Simulation summary

Task: estimate the DFT-r2SCAN result for AgSrZn$_{2}$ (space group Pmn2$_{1}$, No. 31).
Answer: Fermi-level DOS projected onto Sr 4d orbitals (per eV per Sr atom) 0.69, Fermi-level DOS projected onto Ag 4d orbitals (per eV per Ag atom) 0.039 and Fermi-level DOS projected onto Zn 3d orbitals (per eV per Zn atom) 0.006

Q: What does DFT-r2SCAN give for CuGa2 (space group Fm-3m)?
A: The Fermi-level DOS projected onto Cu 3d orbitals (per eV per Cu atom) is 0.089, the Fermi-level DOS projected onto Ga 4s orbitals (per eV per Ga atom) is 0.082 and the Fermi-level DOS projected onto Ga 4p orbitals (per eV per Ga atom) is 0.28.

Task: estimate the DFT-r2SCAN result for Al$_{2}$Co$_{2}$FeIrMn$_{2}$ (space group P-4m2, No. 115).
Answer: Fermi-level DOS projected onto Mn 3d orbitals (per eV per Mn atom) 0.45, Fermi-level DOS projected onto Fe 3d orbitals (per eV per Fe atom) 1.14, Fermi-level DOS projected onto Co 3d orbitals (per eV per Co atom) 0.29, Fermi-level DOS projected onto Ir 5d orbitals (per eV per Ir atom) 0.48 and Fermi-level DOS projected onto Al 3p orbitals (per eV per Al atom) 0.16

Q: What does r2SCAN+rVV10 give for BaMn4Sb12 (space group Im-3)?
A: The Fermi-level DOS projected onto Ba 5d orbitals (per eV per Ba atom) is 0.51, the Fermi-level DOS projected onto Mn 3d orbitals (per eV per Mn atom) is 0.70, the Fermi-level DOS projected onto Sb 5s orbitals (per eV per Sb atom) is 0.043 and the Fermi-level DOS projected onto Sb 5p orbitals (per eV per Sb atom) is 0.33.

Q: What does DFT-r2SCAN give for AlIrTi$_{2}$ (space group F-43m, No. 216)?
A: The Fermi-level DOS projected onto Ti 3d orbitals (per eV per Ti atom) is 0.83, the Fermi-level DOS projected onto Ir 5d orbitals (per eV per Ir atom) is 0.34 and the Fermi-level DOS projected onto Al 3p orbitals (per eV per Al atom) is 0.062.

Task: estimate the DFT-r2SCAN result for PrMnGe (space group P4/nmm).
Answer: Fermi-level DOS projected onto Pr 5d orbitals (per eV per Pr atom) 0.084, Fermi-level DOS projected onto Mn 3d orbitals (per eV per Mn atom) 0.062, Fermi-level DOS projected onto Ge 4s orbitals (per eV per Ge atom) 0.001 and Fermi-level DOS projected onto Ge 4p orbitals (per eV per Ge atom) 0.017

Task: estimate the DFT-r2SCAN result for Ag$_{6}$AlZn$_{12}$ (space group R-3, No. 148).
Answer: Fermi-level DOS projected onto Ag 4d orbitals (per eV per Ag atom) 0.029, Fermi-level DOS projected onto Zn 3d orbitals (per eV per Zn atom) 0.004 and Fermi-level DOS projected onto Al 3p orbitals (per eV per Al atom) 0.17

Task: estimate the DFT-r2SCAN result for Ca$_{3}$LaZn$_{4}$ (space group P4/mmm, No. 123).
Answer: Fermi-level DOS projected onto Ca 3d orbitals (per eV per Ca atom) 0.57, Fermi-level DOS projected onto La 5d orbitals (per eV per La atom) 1.06, Fermi-level DOS projected onto La 4f orbitals (per eV per La atom) 0.15 and Fermi-level DOS projected onto Zn 3d orbitals (per eV per Zn atom) 0.006

Task: estimate the DFT-r2SCAN result for Zr6RhAu (space group Pm-3).
Answer: Fermi-level DOS projected onto Zr 4d orbitals (per eV per Zr atom) 1.34, Fermi-level DOS projected onto Rh 4d orbitals (per eV per Rh atom) 0.52 and Fermi-level DOS projected onto Au 5d orbitals (per eV per Au atom) 0.12

Q: What does r2SCAN+rVV10 give for Ba$_{4}$Bi$_{8}$Zn (space group Pmm2, No. 25)?
A: The Fermi-level DOS projected onto Ba 5d orbitals (per eV per Ba atom) is 0.17, the Fermi-level DOS projected onto Zn 3d orbitals (per eV per Zn atom) is 0.007, the Fermi-level DOS projected onto Bi 6s orbitals (per eV per Bi atom) is 0.027 and the Fermi-level DOS projected onto Bi 6p orbitals (per eV per Bi atom) is 0.37.

Q: What does DFT-r2SCAN give for Ag$_{6}$F$_{12}$Y (space group R-3, No. 148)?
A: The Fermi-level DOS projected onto Ag 4d orbitals (per eV per Ag atom) is 0.60, the Fermi-level DOS projected onto Y 4d orbitals (per eV per Y atom) is 0.016 and the Fermi-level DOS projected onto F 2p orbitals (per eV per F atom) is 0.13.

Q: What does DFT-r2SCAN give for BaInRuZn$_{2}$ (space group P4/mmm, No. 123)?
A: The Fermi-level DOS projected onto Ba 5d orbitals (per eV per Ba atom) is 0.37, the Fermi-level DOS projected onto Ru 4d orbitals (per eV per Ru atom) is 0.48, the Fermi-level DOS projected onto Zn 3d orbitals (per eV per Zn atom) is 0.010, the Fermi-level DOS projected onto In 5s orbitals (per eV per In atom) is 0.016 and the Fermi-level DOS projected onto In 5p orbitals (per eV per In atom) is 0.52.

Task: estimate the r2SCAN+rVV10 result for BrI$_{5}$Nb (space group Cm, No. 8).
Answer: Fermi-level DOS projected onto Nb 4d orbitals (per eV per Nb atom) 0.10, Fermi-level DOS projected onto I 5p orbitals (per eV per I atom) 0.082 and Fermi-level DOS projected onto Br 4p orbitals (per eV per Br atom) 0.015

Task: estimate the DFT-r2SCAN result for As$_{3}$InPt$_{4}$Sr$_{2}$ (space group P-4m2, No. 115).
Answer: Fermi-level DOS projected onto Sr 4d orbitals (per eV per Sr atom) 0.41, Fermi-level DOS projected onto Pt 5d orbitals (per eV per Pt atom) 0.47, Fermi-level DOS projected onto In 5s orbitals (per eV per In atom) 0.089, Fermi-level DOS projected onto In 5p orbitals (per eV per In atom) 0.42, Fermi-level DOS projected onto As 4s orbitals (per eV per As atom) 0.068 and Fermi-level DOS projected onto As 4p orbitals (per eV per As atom) 0.50

Q: What does r2SCAN+U+rVV10 give for Cl$_{12}$Fe$_{3}$K (space group R3c, No. 161)?
A: The Fermi-level DOS projected onto Fe 3d orbitals (per eV per Fe atom) is 0.14 and the Fermi-level DOS projected onto Cl 3p orbitals (per eV per Cl atom) is 0.43.

Q: What does r2SCAN+rVV10 give for I$_{6}$InTa (space group C2/m, No. 12)?
A: The Fermi-level DOS projected onto In 5s orbitals (per eV per In atom) is 0.025, the Fermi-level DOS projected onto In 5p orbitals (per eV per In atom) is 0.012, the Fermi-level DOS projected onto Ta 5d orbitals (per eV per Ta atom) is 0.21 and the Fermi-level DOS projected onto I 5p orbitals (per eV per I atom) is 0.013.